Ba2MgAl2As4 (space group C2/m, monoclinic) by r2SCAN => me* 0.33 mₑ
Na2MgSiTe4 (space group I-42m, tetragonal) by vdW-DF2 => me* 0.35 mₑ